According to DFT-r2SCAN, interstitial F in wurtzite GaN (No. 186) (in the q = +1 charge state) (remark: rough, as an atom is too loosely held to be harmonic; its structure depends on the supercell's size) has a smallest eigenvalue of the on-site force-constant matrix of F of 1.0 eV/Å², a middle eigenvalue of the on-site force-constant matrix of F of 4.3 eV/Å² and a maximum principal value of the onsite force-constant tensor Φii of the fluorine atom of 27.6 eV/Å².